Computed values

densified amorphous SiO2, one CO molecule, at one cell's lowest site, centred 2.99 Å from the nearest atom of the undisturbed glass, closest contact O to O 2.91 Å
functional: PBE0-D3(BJ) on r2SCAN+rVV10 geometries
remark: not checked against measurements; the glass is a bond-switching model
gas insertion energy E_ins (w.r.t. the free gas, negative for binding): -0.30 eV